At the r2SCAN level, a neutral missing lanthanum atom in La4Si7 (C2/m) (site 8j at 0.14 0.25 0.37, La-rich) shows a unrelaxed formation energy of 3.59 eV. According to r2SCAN, a neutral missing phosphorus atom in CuNiBa2P2 (P-6m2) (site 1d at 1/3 2/3 0.5, P-rich) has a unrelaxed formation energy of 3.74 eV and a change of net moment of 0.0 μB. At the r2SCAN level, a neutral missing gold atom in SnAuCu (I4/mmm) (Au-rich) (remark: ends as Cu on Au's site beside a vacancy of Cu) shows a unrelaxed formation energy of 1.16 eV and a change of net moment of 0.0 μB. According to r2SCAN, a neutral missing boron atom in Nb2B3 (Cmcm) (site 4c at 0 0.48 0.25, B-rich) has a unrelaxed formation energy of 0.92 eV and a change of net moment of 0.0 μB.